Computed values

r2SCAN+U+rVV10 gives Rb2NiBr2Cl4 (I4/mmm) an electric field gradient V_zz at Rb of 0.46 ×10²¹ V/m², a η of the EFG at Rb of 0.00, an abs(C_Q) for Rb of 1.49 MHz, a position of the highest-frequency peak in the rubidium NQR spectrum of 0.746 MHz, an electric field gradient V_zz at Ni of -1.22 ×10²¹ V/m² and a η of the EFG at Ni of 0.00.
r2SCAN predicts that CCa₂Co₂Ge (Immm, #71) has an electric field gradient V_zz at C of -3.99 ×10²¹ V/m² and a η of the EFG at C of 0.01.
r2SCAN predicts that Al₃La₂Pd₄Sn (P4̄m2, #115) has an electric field gradient V_zz at La of 4.97 ×10²¹ V/m², a η of the EFG at La of 0.35, an abs(C_Q) for La of 24.8 MHz, a position of the highest-frequency peak in the lanthanum NQR spectrum of 5.24 MHz, an electric field gradient V_zz at Sn of -8.31 ×10²¹ V/m² and a η of the EFG at Sn of 0.00.
r2SCAN gives Ge₇La₃Rh₂ (Cmmm, #65) an electric field gradient V_zz at Rh of -2.74 ×10²¹ V/m² and a η of the EFG at Rh of 0.13.
r2SCAN+rVV10 predicts that CuLaTe₂ (P2₁/c, #14) has an electric field gradient V_zz at La of -5.91 ×10²¹ V/m², a η of the EFG at La of 0.63, an abs(C_Q) for La of 29.4 MHz, a position of the highest-frequency peak in the lanthanum NQR spectrum of 6.04 MHz, an electric field gradient V_zz at Cu of 0.69 ×10²¹ V/m² and a η of the EFG at Cu of 0.94.
r2SCAN+U+rVV10 gives Cl₉K₃Mn₂Sn (P3̄m1, #164) an electric field gradient V_zz at Mn of 0.193 ×10²¹ V/m², a η of the EFG at Mn of 0.00, an abs(C_Q) for Mn of 1.54 MHz, a position of the highest-frequency peak in the manganese NQR spectrum of 0.462 MHz, an electric field gradient V_zz at Sn of -2.27 ×10²¹ V/m² and a η of the EFG at Sn of 0.00.
r2SCAN+rVV10 predicts that ClFHg₂In₂ (Pmc2₁, #26) has an electric field gradient V_zz at Cl of 1.97 ×10²¹ V/m², a η of the EFG at Cl of 0.53, an abs(C_Q) for Cl of 3.90 MHz, a position of the highest-frequency peak in the chlorine NQR spectrum of 2.04 MHz, an electric field gradient V_zz at F of -4.90 ×10²¹ V/m² and a η of the EFG at F of 0.13.
r2SCAN predicts that Co₅Hf₆Ru (Immm, #71) has an electric field gradient V_zz at Ru of -0.91 ×10²¹ V/m², a η of the EFG at Ru of 0.64, an abs(C_Q) for Ru of 10.1 MHz and a position of the highest-frequency peak in the ruthenium NQR spectrum of 2.85 MHz.
r2SCAN predicts that Ag₂F₆PdZn (P2₁/c, #14) has an electric field gradient V_zz at Ag of 5.51 ×10²¹ V/m², a η of the EFG at Ag of 0.67, an electric field gradient V_zz at Zn of -6.61 ×10²¹ V/m², a η of the EFG at Zn of 0.07, an abs(C_Q) for Zn of 19.5 MHz and a position of the highest-frequency peak in the zinc NQR spectrum of 5.85 MHz.
r2SCAN+U gives nickel(II) selenite (NiSeO₃) (Pnma, #62) an electric field gradient V_zz at Ni of -2.14 ×10²¹ V/m², a η of the EFG at Ni of 0.87, an abs(C_Q) for Ni of 8.38 MHz, a position of the highest-frequency peak in the nickel NQR spectrum of 4.69 MHz, an electric field gradient V_zz at Se of -36.8 ×10²¹ V/m² and a η of the EFG at Se of 0.10.
r2SCAN+rVV10 gives Ca₃Mg₂Sb₄ (C2/m, #12) an electric field gradient V_zz at Mg of 0.40 ×10²¹ V/m², a η of the EFG at Mg of 0.04, an abs(C_Q) for Mg of 1.94 MHz and a position of the highest-frequency peak in the magnesium NQR spectrum of 0.582 MHz.
r2SCAN predicts that Fe₁₇H₃Th₂ (R3̄m, #166) has an electric field gradient V_zz at Th of 6.84 ×10²¹ V/m², a η of the EFG at Th of 0.00, an abs(C_Q) for Th of 514 MHz, a position of the highest-frequency peak in the thorium NQR spectrum of 154 MHz, an electric field gradient V_zz at H of 0.18 ×10²¹ V/m² and a η of the EFG at H of 0.78.
r2SCAN predicts that aluminate sodalite Al₆Ca₄O₁₂S has an electric field gradient V_zz at Ca of -0.36 ×10²¹ V/m², a η of the EFG at Ca of 0.00, an abs(C_Q) for Ca of 0.354 MHz, a position of the highest-frequency peak in the calcium NQR spectrum of 0.076 MHz, an electric field gradient V_zz at Al of 0.74 ×10²¹ V/m² and a η of the EFG at Al of 0.00.
r2SCAN predicts that Sr2TiO(PO4)2 (Cc) has an electric field gradient V_zz at Ti of -9.51 ×10²¹ V/m², a η of the EFG at Ti of 0.04, an abs(C_Q) for Ti of 56.8 MHz and a position of the highest-frequency peak in the titanium NQR spectrum of 12.2 MHz.
r2SCAN+U gives AcNiIrO6 (P312) an electric field gradient V_zz at Ni of 6.28 ×10²¹ V/m², a η of the EFG at Ni of 0.09, an abs(C_Q) for Ni of 24.6 MHz, a position of the highest-frequency peak in the nickel NQR spectrum of 12.3 MHz, an electric field gradient V_zz at Ac of -27.5 ×10²¹ V/m² and a η of the EFG at Ac of 0.01.
r2SCAN gives GeN₂Sr₂ (P4₂/mbc, #135) an electric field gradient V_zz at Ge of 20.2 ×10²¹ V/m², a η of the EFG at Ge of 0.29, an abs(C_Q) for Ge of 95.7 MHz and a position of the highest-frequency peak in the germanium NQR spectrum of 15.9 MHz.
r2SCAN+U+rVV10 gives Br₄CoLiNa (I4̄, #82) an electric field gradient V_zz at Na of 0.72 ×10²¹ V/m², a η of the EFG at Na of 0.00, an abs(C_Q) for Na of 1.81 MHz, a position of the highest-frequency peak in the sodium NQR spectrum of 0.903 MHz, an electric field gradient V_zz at Li of 0.056 ×10²¹ V/m² and a η of the EFG at Li of 0.00.
r2SCAN predicts that Au8Ga2Sn (C2/m) has an electric field gradient V_zz at Ga of -4.97 ×10²¹ V/m², a η of the EFG at Ga of 0.57, an abs(C_Q) for Ga of 20.5 MHz, a position of the highest-frequency peak in the gallium NQR spectrum of 10.8 MHz, an electric field gradient V_zz at Sn of 12.8 ×10²¹ V/m² and a η of the EFG at Sn of 0.53.
r2SCAN+rVV10 predicts that Bi₂Ca₅ (C2/c, #15) has an electric field gradient V_zz at Bi of 16.9 ×10²¹ V/m², a η of the EFG at Bi of 0.74, an abs(C_Q) for Bi of 172 MHz and a position of the highest-frequency peak in the bismuth NQR spectrum of 27.4 MHz.
r2SCAN predicts that SrPdH3 (Pm-3m) has an electric field gradient V_zz at Sr of 0.00 ×10²¹ V/m², an electric field gradient V_zz at Pd of 0.00 ×10²¹ V/m², an electric field gradient V_zz at H of 0.25 ×10²¹ V/m², a η of the EFG at H of 0.00, an abs(C_Q) for H of 0.017 MHz and a position of the highest-frequency peak in the hydrogen NQR spectrum of 0.013 MHz.
r2SCAN gives MgZrInAl (Pmmm) an electric field gradient V_zz at Al of 2.68 ×10²¹ V/m², a η of the EFG at Al of 0.72, an abs(C_Q) for Al of 9.51 MHz and a position of the highest-frequency peak in the aluminum NQR spectrum of 2.63 MHz.
r2SCAN+rVV10 predicts that C6H14N2O2Si (P-1) has an electric field gradient V_zz at Si of -4.38 ×10²¹ V/m² and a η of the EFG at Si of 0.86.
r2SCAN+rVV10 predicts that Cl₆Hg₂In₂Zr (C2/m, #12) has an electric field gradient V_zz at In of -2.48 ×10²¹ V/m², a η of the EFG at In of 0.82, an abs(C_Q) for In of 46.3 MHz, a position of the highest-frequency peak in the indium NQR spectrum of 7.29 MHz, an electric field gradient V_zz at Zr of 2.23 ×10²¹ V/m² and a η of the EFG at Zr of 0.62.
r2SCAN+U gives F₆NiPb (R3̄, #148) an electric field gradient V_zz at F of 15.5 ×10²¹ V/m² and a η of the EFG at F of 0.28.
r2SCAN gives Nb3MoCo2 (Fmm2) an electric field gradient V_zz at Mo of -2.44 ×10²¹ V/m², a η of the EFG at Mo of 0.63, an abs(C_Q) for Mo of 1.30 MHz, a position of the highest-frequency peak in the molybdenum NQR spectrum of 0.366 MHz, an electric field gradient V_zz at Co of 1.17 ×10²¹ V/m² and a η of the EFG at Co of 0.76.
r2SCAN gives HfNiRuZn (Pmmm, #47) an electric field gradient V_zz at Hf of 8.36 ×10²¹ V/m², a η of the EFG at Hf of 0.57, an abs(C_Q) for Hf of 682 MHz, a position of the highest-frequency peak in the hafnium NQR spectrum of 141 MHz, an electric field gradient V_zz at Ni of 3.28 ×10²¹ V/m² and a η of the EFG at Ni of 0.82.
r2SCAN+rVV10 predicts that BiGe₂Sr₂ (P4/mbm, #127) has an electric field gradient V_zz at Sr of 4.49 ×10²¹ V/m², a η of the EFG at Sr of 0.64, an abs(C_Q) for Sr of 33.1 MHz, a position of the highest-frequency peak in the strontium NQR spectrum of 5.34 MHz, an electric field gradient V_zz at Ge of -10.1 ×10²¹ V/m² and a η of the EFG at Ge of 0.45.
r2SCAN+rVV10 predicts that AgCl₆Cs₂Ru (Fm3̄m, #225) has an electric field gradient V_zz at Cs of 0.69 ×10²¹ V/m², a η of the EFG at Cs of 0.00, an abs(C_Q) for Cs of 0.057 MHz, a position of the highest-frequency peak in the cesium NQR spectrum of 0.012 MHz, an electric field gradient V_zz at Ag of 0.191 ×10²¹ V/m² and a η of the EFG at Ag of 0.00.
r2SCAN+U predicts that CuSeO₄·H₂O (P1̄, #2) has an electric field gradient V_zz at Se of -2.16 ×10²¹ V/m² and a η of the EFG at Se of 0.79.
r2SCAN gives MnO₆PdRh (P3̄1c, #163) an electric field gradient V_zz at O of -12.1 ×10²¹ V/m², a η of the EFG at O of 0.45, an abs(C_Q) for O of 7.50 MHz and a position of the highest-frequency peak in the oxygen NQR spectrum of 2.17 MHz.
r2SCAN+rVV10 predicts that Cs₂Hg₃I₈ (Cm, #8) has an electric field gradient V_zz at Cs of 5.15 ×10²¹ V/m², a η of the EFG at Cs of 0.18, an abs(C_Q) for Cs of 0.427 MHz and a position of the highest-frequency peak in the cesium NQR spectrum of 0.091 MHz.
r2SCAN predicts that Ag₃Mg₂Zn₃ (Pmmm, #47) has an electric field gradient V_zz at Mg of -0.16 ×10²¹ V/m², a η of the EFG at Mg of 0.96, an abs(C_Q) for Mg of 0.792 MHz and a position of the highest-frequency peak in the magnesium NQR spectrum of 0.211 MHz.